DFT results

r2SCAN+rVV10 run on tetragonal Rb2ZrBr2Cl4 (I4/m) finished: magnetic moment = 0.00 μB/atom